Calculated properties

free film of body-centred tetragonal (P42/mnm) AlN, bare, from bulk and surface energies alone by PBEsol on r2SCAN+rVV10 geometries (remark: the same calculation in r2SCAN+rVV10 missed its lab check) → thickness below which it is more stable than the wurtzite (P63mc) phase (at that phase's density) 2.2 nm